DFT results

C4H9PO4Se (Pc) | HSE06+D3 | shortest distance from Se to its first shell of neighbours: 1.934 Å | longest distance from Se to its first shell of neighbours: 1.939 Å